Computed values

Formula & Symmetry & Case & Functional & Remark & Substitution energy E$_{sub}$ [eV] \\
\hline
palladium silicide & P31m & Mg-for-Pd substitution (4-fold site), substituted fraction x = 1/18 & hybrid DFT (HSE06) & doubtful: it includes the strain energy of another functional's geometry & 1.3 \\
Zr$_{2}$Nb$_{3}$Fe & R-3m & Ru-for-Fe substitution, substituted fraction x = 1/4 & DFT (PBEsol) & - & -0.8 \\
wurtzite CdSe & P63mc & Hg substituting for Cd, 1 in 18 & DFT (r2SCAN) & - & 1.1 \\
VMo$_{2}$TaS$_{8}$ & Pmm2 & W-for-Mo substitution (site 2 of 2), substituted fraction x = 1/4 & hybrid DFT (HSE06) & doubtful: it includes the strain energy of another functional's geometry & 0.2 \\
Ca3Ga2Ge4 & C2/m & Al substituting for Ge (next to 1 Ga and 2 Ge), 1 in 12 & hybrid DFT (HSE06) & - & 0.4 \\
BaSr$_{2}$S$_{3}$ & Immm & F-for-S substitution (site 1 of 2), substituted fraction x = 1/15 & SevenNet-0 (machine-learned potential) & - & -1.9 \\
beta-lead dioxide & P4$_{2}$/mnm & Sn-for-Pb substitution, substituted fraction x = 1/8 & DFT (r2SCAN) & - & -2.5 \\
Pd$_{2}$In$_{3}$ & P-3m1 & Ni-for-In substitution (6-fold site), substituted fraction x = 1/18 & vdW-DF-cx & doubtful: it includes the strain energy of another functional's geometry & 1.7 \\